crystal & symmetry & case & theory & energy of cleavage [J/m2] \\
\hline
α-O$_{2}$Pt & #164 & 2D sheet, number of layers: 3 & rev-vdW-DF2 & 0.39 \\
monoclinic BiSb$_{3}$Se$_{2}$Te$_{4}$ & #8 & 2D sheet, number of layers: 2 & PET-OMat-S+D3(BJ) (machine-learned potential) & 0.40 \\